formula & symmetry & system & method & volume [Å³/atom] \\
\hline
ScNbN2O & Cmmm & +1% uniaxial strain along [010] & GGA-PBE & 16.6 \\